Mobile electrons in RbLi2(BH4)3 (P6_222) was studied in r²SCAN+SOC, where its thermopower S with 1e+18 carriers/cm³ at 900 K equals -556 μV K⁻¹, its thermopower S with 1e+19 carriers/cm³ at 900 K equals -359 μV K⁻¹, its thermopower S with 1e+20 carriers/cm³ at 900 K equals -175 μV K⁻¹ and its thermopower S with 1e+21 carriers/cm³ at 900 K equals -60 μV K⁻¹.
MnGa2Se2S2 (P1) (at 600 K) was studied in r2SCAN, where its frequency below which phonons contribute 50% of κL equals 40 1/cm and its frequency below which phonons contribute 90% of κL equals 71 1/cm.
MgFeSiO4 (Pnma) was studied in r²SCAN+U, where its Mg phonon band center equals 327 1/cm, its Fe phonon band center equals 199 1/cm, its Si phonon band center equals 587 1/cm and its O phonon band center equals 492 1/cm.
BaNiF4 (barium nickel tetrafluoride) (Cmc2_1) (at 300 K) was studied in r²SCAN+U, where its frequency below which phonons contribute 50% of κL equals 38 1/cm and its frequency below which phonons contribute 90% of κL equals 177 1/cm.
Mobile electrons in Sr4Hf3TiO12 (P-1) was studied in r²SCAN+SOC, where its maximum PF/τ at 300 K equals 7.0 ×10¹⁰ W/(m K² s), its maximum PF/τ at 600 K equals 13 ×10¹⁰ W/(m K² s) and its maximum PF/τ at 900 K equals 19 ×10¹⁰ W/(m K² s).
Within r²SCAN+rVV10, CuPt-type InGaAs2 (at 300 K) is found to have a median MFP of heat-carrying phonons of 160 nm, a median vg of heat-carrying phonons of 2.3 km/s and a median τ of heat-carrying phonons of 76 ps.
Within r2SCAN, Ba7Rh(BO3)6 (R-3) (remark: without LO-TO splitting) is found to have an ω_max(Γ) of 1322 1/cm.
Within r²SCAN+SOC, mobile electrons in La4Se7S (P1) (remark: The undoped crystal's own electrons and holes change the coefficient by 10 μV/K or more up to 10¹⁹ per cm³ at 600 K and up to 10¹⁹ at 900 K, and the second set's often at heavier doping and lower temperature too. Those values, of which some even have their sign reversed, hang on the gap, and on giving electrons and holes the same relaxation time. r2SCAN usually makes a gap too narrow) is found to have a thermopower S with 1e+18 carriers/cm³ at 600 K of 71 μV K⁻¹, a thermopower S with 1e+19 carriers/cm³ at 600 K of -242 μV K⁻¹ and a thermopower S with 1e+20 carriers/cm³ at 600 K of -110 μV K⁻¹.
Within r²SCAN+U and HSE06, TbNi(SO4)(OH)3 (Pnma) is found to have a frequency of the strongest IR mode of 1094 1/cm, an integrated IR intensity (strongest peak) of 1001 km/mol, a sum of infrared (IR) band intensities of 8652 km/mol and a highest LO frequency of the IR-active modes of 3643 1/cm.
Within r2SCAN, CuScZrSe4 (Imma) (at 300 K) is found to have a 50% quantile of the κL-weighted phonon frequency distribution for a 100 nm grain size of 46 1/cm and a 90% quantile of the κL-weighted phonon frequency distribution for a 100 nm grain size of 141 1/cm.
LaSF (lanthanum sulfofluoride) (P6_3/mmc) (at 600 K) was studied in r2SCAN, where its 50% quantile of the κL-weighted phonon frequency distribution for a 100 nm grain size equals 91 1/cm and its 90% quantile of the κL-weighted phonon frequency distribution for a 100 nm grain size equals 181 1/cm.
Ba2HfSe2S2 (I4/mmm) was studied in r²SCAN+rVV10 and r²SCAN, where its electron Fröhlich parameter αe equals 1.51, its electron polaron binding energy equals 44 meV, its e⁻ polaron eff. mass equals 0.46 m0 and its mean polar LO phonon energy equals 29 meV.